Simulation summary

AgRhF4 in Cmmm, no. 65 | r2SCAN meta-GGA | electron density of states mass: 8.6 m_e | effective density of conduction states at 300 K: 6.4e+20 per cm³ | distance to the next conduction band: 0.90 eV | hole mass: 2.2 m_e | hole density of states mass: 7.0 m_e | effective density of valence states at 300 K: 4.6e+20 per cm³
In2SiSe3 in P-1, no. 2 | r2SCAN+rVV10 | electron density of states mass: 1.1 m_e | effective density of conduction states at 300 K: 3.1e+19 per cm³ | distance to the next conduction band: 0.20 eV | hole mass: 0.40 m_e | hole density of states mass: 0.69 m_e | effective density of valence states at 300 K: 1.4e+19 per cm³
NBrCl in P-1 | r2SCAN+rVV10 | electron density of states mass: 4.8 m_e | effective density of conduction states at 300 K: 2.6e+20 per cm³ | distance to the next conduction band: 0.33 eV | hole mass: 1.8 m_e | hole density of states mass: 2.4 m_e | effective density of valence states at 300 K: 9.6e+19 per cm³
SmCuTeS in Pbca, no. 61 | r2SCAN meta-GGA | electron density of states mass: 0.31 m_e | effective density of conduction states at 300 K: 4.4e+18 per cm³ | distance to the next conduction band: 0.47 eV | hole mass: 0.71 m_e | hole density of states mass: 1.0 m_e | effective density of valence states at 300 K: 2.7e+19 per cm³
C15H10Cl2N4O2 in P-1 | r2SCAN+rVV10 | electron density of states mass: 6.8 m_e | effective density of conduction states at 300 K: 4.4e+20 per cm³ | distance to the next conduction band: 0.00 eV | hole mass: 9.9 m_e | hole density of states mass: 9.8 m_e | effective density of valence states at 300 K: 7.7e+20 per cm³
Rb3HoTm2S6 in C2/m, no. 12 | r2SCAN+rVV10 | electron density of states mass: 1.3 m_e | effective density of conduction states at 300 K: 3.7e+19 per cm³ | distance to the next conduction band: 0.53 eV | hole mass: 0.88 m_e | hole density of states mass: 1.7 m_e | effective density of valence states at 300 K: 5.7e+19 per cm³
TlHg3Sb2Br3 in Pbcm, no. 57 | r2SCAN+rVV10 | electron density of states mass: 0.47 m_e | effective density of conduction states at 300 K: 8.1e+18 per cm³ | distance to the next conduction band: 0.73 eV | hole mass: 0.34 m_e | hole density of states mass: 0.40 m_e | effective density of valence states at 300 K: 6.4e+18 per cm³
Rb4U3O10 in Cmmm, no. 65 | r2SCAN+U | electron density of states mass: 28 m_e | effective density of conduction states at 300 K: 3.6e+21 per cm³ | distance to the next conduction band of its spin: 0.00 eV | distance to the conduction bottom of the other spin: 0.03 eV | hole density of states mass: 23 m_e | effective density of valence states at 300 K: 2.8e+21 per cm³